Calculated properties

Sr$_{3}$Au$_{2}$ (R$\bar{3}$), r2SCAN-optimized geometry
functional: r²SCAN
ρ₀λ product along a (constant mean free path approximation): 41.0 ×10⁻¹⁶ Ω m²
c-axis ρ₀λ figure of merit in the constant-mean-free-path approximation: 26.2 ×10⁻¹⁶ Ω m²
ρ×λ figure of merit (constant mean free path, from the isotropic average of the conductivity tensor): 34.5 ×10⁻¹⁶ Ω m²

Zr$_{5}$Al$_{3}$C (P6$_{3}$/mcm), r2SCAN-optimized geometry
functional: HSE
ρ₀λ product along a (constant mean free path approximation): 46.3 ×10⁻¹⁶ Ω m²
c-axis ρ₀λ figure of merit in the constant-mean-free-path approximation: 7.10 ×10⁻¹⁶ Ω m²
ρ×λ figure of merit (constant mean free path, from the isotropic average of the conductivity tensor): 16.3 ×10⁻¹⁶ Ω m²

CrB-type SrSi, r2SCAN-optimized geometry with lattice parameters c < a < b
functional: r2SCAN + SOC
ρ₀λ product along a (constant mean free path approximation): 50.0 ×10⁻¹⁶ Ω m²
(ρ₀λ)_b, constant mean free path: 90.3 ×10⁻¹⁶ Ω m²
c-axis ρ₀λ figure of merit in the constant-mean-free-path approximation: 27.8 ×10⁻¹⁶ Ω m²
ρ×λ figure of merit (constant mean free path, from the isotropic average of the conductivity tensor): 44.7 ×10⁻¹⁶ Ω m²

La$_{4}$MgIr (F$\bar{4}$3m), r2SCAN-optimized geometry
functional: HSE
ρ₀ × λ, isotropic constant electron mean free path: 40.3 ×10⁻¹⁶ Ω m²

LiAg (I4$_{1}$/amd), r2SCAN-optimized geometry
functional: HSE
remark: the lattice has imaginary phonons at 295 K in one or more functionals
ρ₀λ product along a (constant mean free path approximation): 10.5 ×10⁻¹⁶ Ω m²
c-axis ρ₀λ figure of merit in the constant-mean-free-path approximation: 10.7 ×10⁻¹⁶ Ω m²
ρ×λ figure of merit (constant mean free path, from the isotropic average of the conductivity tensor): 10.6 ×10⁻¹⁶ Ω m²

Pd3Te2 (Cmcm), r2SCAN structure, axes a < c < b
functional: HSE
ρ₀λ product along a (constant mean free path approximation): 11.9 ×10⁻¹⁶ Ω m²
(ρ₀λ)_b, constant mean free path: 21.5 ×10⁻¹⁶ Ω m²
c-axis ρ₀λ figure of merit in the constant-mean-free-path approximation: 10.3 ×10⁻¹⁶ Ω m²
ρ×λ figure of merit (constant mean free path, from the isotropic average of the conductivity tensor): 13.2 ×10⁻¹⁶ Ω m²

Lu2Ni2In (Cmmm), r2SCAN structure, axes c < a < b
functional: r²SCAN
ρ₀λ product along a (constant mean free path approximation): 9.66 ×10⁻¹⁶ Ω m²
(ρ₀λ)_b, constant mean free path: 28.9 ×10⁻¹⁶ Ω m²
c-axis ρ₀λ figure of merit in the constant-mean-free-path approximation: 11.4 ×10⁻¹⁶ Ω m²
ρ×λ figure of merit (constant mean free path, from the isotropic average of the conductivity tensor): 13.3 ×10⁻¹⁶ Ω m²

MoBe$_{12}$ (I4/mmm), r2SCAN-optimized geometry
functional: LAK
ρ₀λ product along a (constant mean free path approximation): 26.8 ×10⁻¹⁶ Ω m²
c-axis ρ₀λ figure of merit in the constant-mean-free-path approximation: 16.6 ×10⁻¹⁶ Ω m²
ρ×λ figure of merit (constant mean free path, from the isotropic average of the conductivity tensor): 22.2 ×10⁻¹⁶ Ω m²

L12 ScIr3 (Pm-3m), r2SCAN structure
functional: HSE
ρ₀ × λ, isotropic constant electron mean free path: 7.24 ×10⁻¹⁶ Ω m²

LuRh (Pm-3m), r2SCAN structure
functional: r2SCAN + SOC
ρ₀ × λ, isotropic constant electron mean free path: 17.0 ×10⁻¹⁶ Ω m²

delafossite CoPtO$_{2}$, r2SCAN-optimized geometry
functional: HSE
ρ₀λ product along a (constant mean free path approximation): 15.2 ×10⁻¹⁶ Ω m²
c-axis ρ₀λ figure of merit in the constant-mean-free-path approximation: 12800 ×10⁻¹⁶ Ω m²
ρ×λ figure of merit (constant mean free path, from the isotropic average of the conductivity tensor): 22.8 ×10⁻¹⁶ Ω m²

Ti$_{2}$Pd$_{3}$ (Cmcm), DFT structure at the r2SCAN level, a axis longest and c shortest
functional: r2SCAN + SOC
ρ₀λ product along a (constant mean free path approximation): 22.2 ×10⁻¹⁶ Ω m²
(ρ₀λ)_b, constant mean free path: 16.0 ×10⁻¹⁶ Ω m²
c-axis ρ₀λ figure of merit in the constant-mean-free-path approximation: 14.6 ×10⁻¹⁶ Ω m²
ρ×λ figure of merit (constant mean free path, from the isotropic average of the conductivity tensor): 17.0 ×10⁻¹⁶ Ω m²

SnMo6Se8 (R-3), r2SCAN structure
functional: r²SCAN
ρ₀λ product along a (constant mean free path approximation): 69.7 ×10⁻¹⁶ Ω m²
c-axis ρ₀λ figure of merit in the constant-mean-free-path approximation: 45.0 ×10⁻¹⁶ Ω m²
ρ×λ figure of merit (constant mean free path, from the isotropic average of the conductivity tensor): 58.9 ×10⁻¹⁶ Ω m²

Li2Sb (P-62c), r2SCAN structure
functional: LAK
ρ₀λ product along a (constant mean free path approximation): 346 ×10⁻¹⁶ Ω m²
c-axis ρ₀λ figure of merit in the constant-mean-free-path approximation: 22.0 ×10⁻¹⁶ Ω m²
ρ×λ figure of merit (constant mean free path, from the isotropic average of the conductivity tensor): 58.6 ×10⁻¹⁶ Ω m²

LuGa3 (Pm-3m)
functional: r²SCAN
remark: not checked against measurements
ρ₀ × λ, isotropic constant electron mean free path: 9.11 ×10⁻¹⁶ Ω m²

Ca$_{2}$Pt$_{2}$Ge (C2/c), relaxed using the r2SCAN functional, b the shortest axis and a the longest
functional: HSE
ρ×λ figure of merit (constant mean free path, from the isotropic average of the conductivity tensor): 19.2 ×10⁻¹⁶ Ω m²

YMgZn (P$\bar{6}$2m), r2SCAN-optimized geometry
functional: HSE
ρ₀λ product along a (constant mean free path approximation): 26.5 ×10⁻¹⁶ Ω m²
c-axis ρ₀λ figure of merit in the constant-mean-free-path approximation: 9.39 ×10⁻¹⁶ Ω m²
ρ×λ figure of merit (constant mean free path, from the isotropic average of the conductivity tensor): 16.5 ×10⁻¹⁶ Ω m²

LiBaGe$_{2}$ (Pnma), r2SCAN cell and atomic positions, with c > a > b
functional: r2SCAN + SOC
ρ₀λ product along a (constant mean free path approximation): 24.1 ×10⁻¹⁶ Ω m²
(ρ₀λ)_b, constant mean free path: 30.5 ×10⁻¹⁶ Ω m²
c-axis ρ₀λ figure of merit in the constant-mean-free-path approximation: 356 ×10⁻¹⁶ Ω m²
ρ×λ figure of merit (constant mean free path, from the isotropic average of the conductivity tensor): 38.9 ×10⁻¹⁶ Ω m²

ZrOs2 (P63/mmc), r2SCAN structure
functional: r2SCAN + SOC
ρ₀λ product along a (constant mean free path approximation): 26.3 ×10⁻¹⁶ Ω m²
c-axis ρ₀λ figure of merit in the constant-mean-free-path approximation: 13.4 ×10⁻¹⁶ Ω m²
ρ×λ figure of merit (constant mean free path, from the isotropic average of the conductivity tensor): 19.9 ×10⁻¹⁶ Ω m²

FeB-type HfSi
functional: r²SCAN
remark: not checked against measurements
ρ₀λ product along a (constant mean free path approximation): 32.4 ×10⁻¹⁶ Ω m²
(ρ₀λ)_b, constant mean free path: 29.1 ×10⁻¹⁶ Ω m²
c-axis ρ₀λ figure of merit in the constant-mean-free-path approximation: 33.8 ×10⁻¹⁶ Ω m²
direction-averaged ρ₀λ product (constant mean free path approximation): 31.7 ×10⁻¹⁶ Ω m²

Heusler Cu2HfAl (Fm-3m), r2SCAN structure
functional: LAK
ρ₀ × λ, isotropic constant electron mean free path: 11.9 ×10⁻¹⁶ Ω m²

Ni2SnP (Pnma), r2SCAN structure, axes b < c < a
functional: HSE
ρ₀λ product along a (constant mean free path approximation): 19.6 ×10⁻¹⁶ Ω m²
(ρ₀λ)_b, constant mean free path: 9.64 ×10⁻¹⁶ Ω m²
c-axis ρ₀λ figure of merit in the constant-mean-free-path approximation: 24.3 ×10⁻¹⁶ Ω m²
ρ×λ figure of merit (constant mean free path, from the isotropic average of the conductivity tensor): 15.3 ×10⁻¹⁶ Ω m²

LiSr$_{2}$Ge$_{3}$ (Pnnm), r2SCAN-optimized geometry with lattice parameters c < a < b
functional: r²SCAN
ρ₀λ product along a (constant mean free path approximation): 81.0 ×10⁻¹⁶ Ω m²
(ρ₀λ)_b, constant mean free path: 1240 ×10⁻¹⁶ Ω m²
c-axis ρ₀λ figure of merit in the constant-mean-free-path approximation: 20.6 ×10⁻¹⁶ Ω m²
ρ×λ figure of merit (constant mean free path, from the isotropic average of the conductivity tensor): 48.6 ×10⁻¹⁶ Ω m²

trigonal PtBi$_{2}$ (P31m), r2SCAN-optimized geometry
functional: GGA-PBEsol
remark: without dispersion, so weakly bound layers or chains may lie too far apart
ρ₀λ product along a (constant mean free path approximation): 32.6 ×10⁻¹⁶ Ω m²
c-axis ρ₀λ figure of merit in the constant-mean-free-path approximation: 25.0 ×10⁻¹⁶ Ω m²
ρ×λ figure of merit (constant mean free path, from the isotropic average of the conductivity tensor): 29.6 ×10⁻¹⁶ Ω m²

TaBe$_{12}$ (I4/mmm), r2SCAN-optimized geometry
functional: LAK
ρ₀λ product along a (constant mean free path approximation): 20.0 ×10⁻¹⁶ Ω m²
c-axis ρ₀λ figure of merit in the constant-mean-free-path approximation: 10.8 ×10⁻¹⁶ Ω m²
ρ×λ figure of merit (constant mean free path, from the isotropic average of the conductivity tensor): 15.6 ×10⁻¹⁶ Ω m²

CaGa$_{4}$ (I4/mmm), r2SCAN-optimized geometry
functional: r2SCAN + SOC
ρ₀λ product along a (constant mean free path approximation): 16.7 ×10⁻¹⁶ Ω m²
c-axis ρ₀λ figure of merit in the constant-mean-free-path approximation: 52.1 ×10⁻¹⁶ Ω m²
ρ×λ figure of merit (constant mean free path, from the isotropic average of the conductivity tensor): 21.5 ×10⁻¹⁶ Ω m²

LaIrSi$_{3}$ (I4mm), r2SCAN-optimized geometry
functional: r2SCAN + SOC
ρ₀λ product along a (constant mean free path approximation): 21.3 ×10⁻¹⁶ Ω m²
c-axis ρ₀λ figure of merit in the constant-mean-free-path approximation: 18.9 ×10⁻¹⁶ Ω m²
ρ×λ figure of merit (constant mean free path, from the isotropic average of the conductivity tensor): 20.5 ×10⁻¹⁶ Ω m²

LaRh (Cmcm), r²SCAN geometry, a < c < b setting
functional: HSE
ρ₀λ product along a (constant mean free path approximation): 30.6 ×10⁻¹⁶ Ω m²
(ρ₀λ)_b, constant mean free path: 40.1 ×10⁻¹⁶ Ω m²
c-axis ρ₀λ figure of merit in the constant-mean-free-path approximation: 22.4 ×10⁻¹⁶ Ω m²
ρ×λ figure of merit (constant mean free path, from the isotropic average of the conductivity tensor): 29.3 ×10⁻¹⁶ Ω m²

AgAuCd$_{2}$ (Fm$\bar{3}$m), r2SCAN-optimized geometry
functional: GGA-PBEsol
remark: the lattice has imaginary phonons at 295 K in one or more functionals
ρ₀ × λ, isotropic constant electron mean free path: 9.58 ×10⁻¹⁶ Ω m²

AuCu3-type YSn$_{3}$, r2SCAN-optimized geometry
functional: GGA-PBEsol
ρ₀ × λ, isotropic constant electron mean free path: 9.31 ×10⁻¹⁶ Ω m²

fcc K, r2SCAN-optimized geometry
functional: r²SCAN
ρ₀ × λ, isotropic constant electron mean free path: 23.0 ×10⁻¹⁶ Ω m²

rock salt SnSb, r2SCAN-optimized geometry
functional: r2SCAN + SOC
remark: without dispersion, so weakly bound layers or chains may lie too far apart
ρ₀ × λ, isotropic constant electron mean free path: 10.1 ×10⁻¹⁶ Ω m²